DFT results

Compound; Space group; System; Method; Result
1T-HfTe2; P-3m1; Rh substituting for Hf, 1 in 9; r2SCAN+D3(BJ); density of states within about 0.4 eV of the Fermi level 0.198 states/eV per atom
Ag2CuSnSe4; I-4; neutral Ag interstitial, 32-atom cell, from the pure elements; PBEsol; defect formation energy 0.3 eV